First-principles data

formula	theory	dTS(Mo-N), breaking bond [angstrom]	abs(ν_imag) at the TS, rigid slab [cm-1]	Q_ads^TS (Bader, net) [e]	zero-point energy contribution to the forward activation barrier [eV]
reaction Mo(CH3NCH2)(N(CH3)2)* → Mo(N(CH3)2)* + CH3NCH2* on Mo(110)	rev-vdW-DF2	2.92	114	-1.03	-0.02
reaction Mo((CH3)3CN)2(N(CH3)2)2(NH)* → Mo((CH3)3CN)2(N(CH3)2)2* + NH* on Mo/N-terminated β-Mo2N(001)	rev-vdW-DF2	3.08	67	-1.47	-0.05
reaction Mo((CH3)3CN)2* → Mo((CH3)3CN)* + (CH3)3CN* on Si-terminated hexagonal MoSi2(10-11)	rev-vdW-DF2	2.64	92	-1.90	-0.02